Computed values

Sc2TcRu (Fm-3m); DFT-PBEsol; cell volume per atom 16.1 Å^3/atom
Ac2NiPdO6 (R-3); r²SCAN+U; cell volume per atom 12.8 Å^3/atom
PaCCl (P2_13); r²SCAN+rVV10; cell volume per atom 19.6 Å^3/atom
La3Zn11 (Immm); DFT-r2SCAN; cell volume per atom 19.3 Å^3/atom